## 4H-silicon carbide, complex of a C vacancy and an As-on-Si substitution, on the hexagonal C and hexagonal Si sites, net moment 1 μB at charge +2 and 0 μB at charge +1
r2SCAN results
mass-weighted structural difference ΔQ = (Σ mi ΔR_i²)^½ between charge states +2 and +1: 1.36 amu^½ Å
ΔR_max between charge states +2 and +1: 0.13 Å